MgZn<sub>5</sub>S<sub>6</sub> (C222, no. 21) | M05 | reflectance at 589 nm 13.74 % | refractive index at 589 nm 2.178 | extinction coefficient at 589 nm 0.000 | refractive index at 193 nm 3.041 | extinction coefficient at 193 nm 0.715